Simulation summary

Q: What does r²SCAN+U give for Ti₅Nb₂O₁₄ in Cmmm, No. 65?
A: The density of states at the Fermi level is 0.14 per eV per atom.

Task: estimate the HSE06 hybrid DFT result for CsNaPtBr₆ in P312, No. 149.
Answer: calculated energy gap 2.9 eV

Q: What does r2SCAN meta-GGA give for CoGeTe in Pbca, No. 61?
A: The elastic tensor component C11 is 266 GPa, the elastic tensor component C12 is 48.4 GPa, the elastic tensor component C13 is 41.0 GPa, the elastic tensor component C22 is 244 GPa, the elastic tensor component C23 is 53.0 GPa and the elastic tensor component C33 is 211 GPa.

Task: estimate the r2SCAN meta-GGA result for Zr₂FeIr₃Si₄ in P4̄m2, No. 115.
Answer: enthalpy of formation -0.9 eV/atom